Calculated properties

1. amorphous SiO2 with 4.1 OH/nm², band of the Si-C stretch of CH2 bonded to C and Si (mixed with the skeletal bend at Si bonded to C, two Cl and O; one mode per cell) at the reacting site before the step O-H* + O-Si(nPr)Cl2* → (O)2Si(nPr)Cl* + HCl (earlier: Si(nPr)Cl3 binds at O-H and loses Cl as HCl), cell area 1.5 nm²: r2SCAN+rVV10 (remark: such values missed their lab check in r2SCAN+rVV10; one small patch, and a learned potential made the glass) ν̃_harm 776 cm⁻¹